compound; symmetry; system; theory; remark; result
BiCuCa; P6_3/mmc, no. 194; free holes; r2SCAN + SOC; The undoped crystal's own electrons and holes change the coefficient by 10 μV/K or more up to 10²⁰ per cm³ at 300 K, up to 10²⁰ at 600 K and up to 10²⁰ at 900 K, and the second set's often at heavier doping and lower temperature too. Those values, of which some even have their sign reversed, hang on the overlap, and on giving electrons and holes the same relaxation time. r2SCAN can close a real gap; "maximum PF/τ at 300 K 1.2 ×10¹⁰ W/(m K² s); maximum PF/τ at 600 K 4.2 ×10¹⁰ W/(m K² s); maximum PF/τ at 900 K 8.8 ×10¹⁰ W/(m K² s)"
BiMgK; P4/nmm, no. 129; free holes; r2SCAN + SOC; The undoped crystal's own electrons and holes change the coefficient by 10 μV/K or more up to 10¹⁸ per cm³ at 600 K and up to 10¹⁹ at 900 K, and the second set's often at heavier doping and lower temperature too. Those values, of which some even have their sign reversed, hang on the gap, and on giving electrons and holes the same relaxation time. r2SCAN usually makes a gap too narrow. HSE06 gives these bands a gap of 0.46 eV; "thermoelectric power (TEP) at 900 K with doping of 1e+18 per cubic centimetre -30 μV K⁻¹; thermoelectric power (TEP) at 900 K with doping of 1e+19 per cubic centimetre 346 μV K⁻¹; thermoelectric power (TEP) at 900 K with doping of 1e+20 per cubic centimetre 193 μV K⁻¹; thermoelectric power (TEP) at 900 K with doping of 1e+21 per cubic centimetre 85 μV K⁻¹"